Calculated properties

vdW-DF2 run on GaIn₂As₂Sb (101̄0) in P3̄m1, No. 164, 10.2 Å film (remark: doubtful) finished: density of states within about 0.2 eV of the Fermi level = 0.345 states/eV per atom